{"formula": "tetragonal Ba2Pd3AgSb4", "sg": "P-4m2", "xc": "PBEsol", "density of states within about 0.4 eV of the Fermi level [states/eV per atom]": 0.440}
{"formula": "tetragonal RuIr6Ga", "sg": "P4/mmm", "xc": "MS1", "density of states within about 0.4 eV of the Fermi level [states/eV per atom]": 0.656}